DFT results

ordered Mg0.25Cd0.25Zn0.5Se0.75S0.25 (space group Cm) was studied in r²SCAN, where its hole conductivity effective mass (directional harmonic mean) equals 0.411 m₀, its ω_max(Γ) of the simulation cell equals 339.8 cm⁻¹ and its enthalpy of mixing ΔH_mix from the I-42m end members MgCdZn2Se4 and MgCdZn2S4 equals 3.820 meV atom⁻¹.
Within GGA-PBEsol, Ni5ZnSe (space group P4/mmm) is found to have a bulk modulus of 182 GPa.